DFT results

r2SCAN gives Ca2CoIr2 [Immm] a total magnetic moment per atom of 0.00 μ_B/atom.
r2SCAN predicts that monoclinic Na3CrNp2S6 [C2/m] has a total magnetic moment per atom of 0.92 μ_B/atom.